Calculated properties

r2SCAN + transition-state theory run on an O vacancy in amorphous Ga-Zn oxide (Ga:Zn = 1:5), 150-atom sample no. 7 (remark: a learned potential made the glass; not checked against measurements; corrected for the glass's own relaxation) finished: activation energy of the defect's diffusivity at charge +2, 100 to 400 °C = 1.33 eV, log10 of the pre-exponential factor of the diffusion coefficient in cm²/s, q = +2, from 100 to 400 °C = -1.4
HSE06 + transition-state theory with r2SCAN prefactors run on oxygen vacancy (V_O) in low-density amorphous InGaZnO4 (ρ = 5.24 g/cm³), number of atoms: 168, sample index: 1 (remark: a learned potential made the glass; not checked against measurements; corrected for the glass's own relaxation) finished: activation energy of the defect's diffusivity at charge +2, 100 to 400 °C = 1.31 eV, log10 of the pre-exponential factor of the diffusion coefficient in cm²/s, q = +2, from 100 to 400 °C = -2.1
DD-PBE0 + transition-state theory with r2SCAN prefactors run on V_O defect in amorphous In-Ga oxide, In/Ga = 1/2, number of atoms: 180, sample index: 2 (remark: a learned potential made the glass; not checked against measurements; corrected for the glass's own relaxation) finished: activation energy of the defect's diffusivity at charge +2, 100 to 400 °C = 1.56 eV, log10 of the pre-exponential factor of the diffusion coefficient in cm²/s, q = +2, from 100 to 400 °C = -1.4
r2SCAN + transition-state theory run on an O vacancy in amorphous In-Ga-Zn oxide (In:Ga:Zn = 1:2:1), mean over samples (remark: a learned potential made the glass; not checked against measurements) finished: activation energy of the defect's diffusivity at charge +2, 100 to 400 °C = 1.53 eV
HSE06 (relaxed in HSE06) + transition-state theory with r2SCAN prefactors run on H interstitial in amorphous In-Ga-O (In:Ga = 1:5), number of atoms: 180, sample index: 1 (remark: a learned potential made the glass; the activation energy is too high, to judge by measurements) finished: activation energy of the defect's diffusivity at charge +1, 100 to 400 °C = 1.42 eV, log10 of the pre-exponential factor of the diffusion coefficient in cm²/s, q = +1, from 100 to 400 °C = -1.3
r2SCAN + transition-state theory run on missing oxygen atom in amorphous In-Ga-Zn oxide with In, Ga and Zn in the atomic ratio 3:2:1, number of atoms: 174, sample index: 3 (remark: a learned potential made the glass; not checked against measurements; corrected for the glass's own relaxation) finished: activation energy of the defect's diffusivity at charge +2, 100 to 400 °C = 0.99 eV, log10 of the pre-exponential factor of the diffusion coefficient in cm²/s, q = +2, from 100 to 400 °C = -2.5
HSE06 + transition-state theory with r2SCAN prefactors run on an O vacancy in amorphous In-Ga-Zn oxide (In:Ga:Zn = 2:1:1), mean over samples (remark: a learned potential made the glass; not checked against measurements) finished: activation energy of the defect's diffusivity at charge +2, 100 to 400 °C = 1.28 eV
HISS + transition-state theory with r2SCAN prefactors run on H interstitial in amorphous In-Zn-O (In:Zn = 5:1), sample-averaged (remark: a learned potential made the glass; the activation energy is too high, to judge by measurements) finished: activation energy of the defect's diffusivity at charge +1, 100 to 400 °C = 1.30 eV
HSE06 (relaxed in HSE06) + transition-state theory with r2SCAN prefactors run on V_O defect in amorphous Ga-Zn oxide, Ga/Zn = 1/2, number of atoms: 156, sample index: 3 (remark: a learned potential made the glass; not checked against measurements; corrected for the glass's own relaxation) finished: activation energy of the defect's diffusivity at charge +2, 100 to 400 °C = 1.26 eV, log10 of the pre-exponential factor of the diffusion coefficient in cm²/s, q = +2, from 100 to 400 °C = -1.2
DD-PBE0 + transition-state theory with r2SCAN prefactors run on an O vacancy in amorphous In-Ga-Zn oxide (In:Ga:Zn = 4:1:1), 174-atom sample no. 3 (remark: a learned potential made the glass; not checked against measurements) finished: activation energy of the defect's diffusivity at charge +2, 100 to 400 °C = 1.00 eV, log10 of the pre-exponential factor of the diffusion coefficient in cm²/s, q = +2, from 100 to 400 °C = -2.3
r2SCAN + transition-state theory run on missing oxygen atom in amorphous In-Ga-Zn oxide with In, Ga and Zn in the atomic ratio 3:1:1, sample-averaged (remark: a learned potential made the glass; not checked against measurements) finished: activation energy of the defect's diffusivity at charge +2, 100 to 400 °C = 1.23 eV
HISS + transition-state theory with r2SCAN prefactors run on V_O defect in amorphous Ga-Zn oxide, Ga/Zn = 2/1, number of atoms: 168, sample index: 3 (remark: a learned potential made the glass; not checked against measurements) finished: activation energy of the defect's diffusivity at charge +2, 100 to 400 °C = 1.89 eV, log10 of the pre-exponential factor of the diffusion coefficient in cm²/s, q = +2, from 100 to 400 °C = -0.7
HISS + transition-state theory with r2SCAN prefactors run on H interstitial in amorphous In-Ga-O (In:Ga = 3:1), number of atoms: 180, sample index: 6 (remark: a learned potential made the glass; the activation energy is too high, to judge by measurements; the highest saddle's energy is only estimated) finished: activation energy of the defect's diffusivity at charge +1, 100 to 400 °C = 1.03 eV, log10 of the pre-exponential factor of the diffusion coefficient in cm²/s, q = +1, from 100 to 400 °C = -1.9